{"formula": "VF4", "sg": "Pmna", "xc": "r2SCAN+U+rVV10", "depth of the monolayer conduction band minimum below the vacuum level [eV]": 6.78, "geometric thickness of one layer (without vdW radii) [Å]": 2.99, "centre-to-centre layer separation in the crystal [Å]": 4.81, "minimum interlayer atom–atom distance [Å]": 2.70}
{"formula": "AuFO2", "sg": "C222_1, #20", "xc": "r2SCAN+rVV10", "depth of the monolayer conduction band minimum below the vacuum level [eV]": 5.61, "geometric thickness of one layer (without vdW radii) [Å]": 2.28, "centre-to-centre layer separation in the crystal [Å]": 3.82, "minimum interlayer atom–atom distance [Å]": 2.73}
{"formula": "AcBrGeMg", "sg": "R-3m, #166", "xc": "r2SCAN+rVV10", "depth of the monolayer conduction band minimum below the vacuum level [eV]": 3.47, "geometric thickness of one layer (without vdW radii) [Å]": 10.83, "layer strain upon isolation from the bulk [%]": -0.3, "centre-to-centre layer separation in the crystal [Å]": 13.60, "minimum interlayer atom–atom distance [Å]": 3.86}
{"formula": "Br2Cl6Os", "sg": "P2_1/c, #14", "xc": "r2SCAN+rVV10", "depth of the monolayer conduction band minimum below the vacuum level [eV]": 6.01, "M_tot (monolayer) [μB per formula unit]": 2, "geometric thickness of one layer (without vdW radii) [Å]": 3.51, "centre-to-centre layer separation in the crystal [Å]": 5.82, "minimum interlayer atom–atom distance [Å]": 3.57}
{"formula": "BiS2 (bismuth disulfide)", "sg": "C2/m, #12", "xc": "r2SCAN+rVV10", "depth of the monolayer conduction band minimum below the vacuum level [eV]": 4.11, "geometric thickness of one layer (without vdW radii) [Å]": 3.09, "centre-to-centre layer separation in the crystal [Å]": 5.26, "minimum interlayer atom–atom distance [Å]": 3.25}
{"formula": "SrAs2O4", "sg": "C2/m", "xc": "r2SCAN+rVV10", "depth of the monolayer conduction band minimum below the vacuum level [eV]": 1.84, "geometric thickness of one layer (without vdW radii) [Å]": 5.61, "centre-to-centre layer separation in the crystal [Å]": 8.91, "minimum interlayer atom–atom distance [Å]": 3.51}
{"formula": "IrPS3Se", "sg": "C2/m, #12", "xc": "r2SCAN+rVV10", "depth of the monolayer conduction band minimum below the vacuum level [eV]": 4.24, "geometric thickness of one layer (without vdW radii) [Å]": 3.23, "centre-to-centre layer separation in the crystal [Å]": 5.88, "minimum interlayer atom–atom distance [Å]": 3.63}
{"formula": "MoO6TeZn", "sg": "P2_12_12, #18", "xc": "r2SCAN+rVV10", "depth of the monolayer conduction band minimum below the vacuum level [eV]": 4.77, "geometric thickness of one layer (without vdW radii) [Å]": 7.55, "centre-to-centre layer separation in the crystal [Å]": 8.81, "minimum interlayer atom–atom distance [Å]": 2.84}
{"formula": "C4H2CuN2O2", "sg": "C2/c, #15", "xc": "r2SCAN+rVV10", "depth of the monolayer conduction band minimum below the vacuum level [eV]": 4.44, "geometric thickness of one layer (without vdW radii) [Å]": 6.40, "centre-to-centre layer separation in the crystal [Å]": 7.40, "minimum interlayer atom–atom distance [Å]": 2.33}
{"formula": "GeS4Sn", "sg": "C2/m, #12", "xc": "r2SCAN+rVV10", "depth of the monolayer conduction band minimum below the vacuum level [eV]": 5.56, "geometric thickness of one layer (without vdW radii) [Å]": 2.88, "centre-to-centre layer separation in the crystal [Å]": 5.92, "minimum interlayer atom–atom distance [Å]": 3.63}
{"formula": "Bi2Pb4Po2S5", "sg": "R-3m, #166", "xc": "r2SCAN+rVV10", "depth of the monolayer conduction band minimum below the vacuum level [eV]": 4.07, "geometric thickness of one layer (without vdW radii) [Å]": 20.80, "layer strain upon isolation from the bulk [%]": -0.2, "centre-to-centre layer separation in the crystal [Å]": 23.91, "minimum interlayer atom–atom distance [Å]": 3.99}
{"formula": "F4OTeTl2", "sg": "Cmcm, #63", "xc": "r2SCAN+rVV10", "depth of the monolayer conduction band minimum below the vacuum level [eV]": 1.60, "geometric thickness of one layer (without vdW radii) [Å]": 4.75, "centre-to-centre layer separation in the crystal [Å]": 6.62, "minimum interlayer atom–atom distance [Å]": 3.04}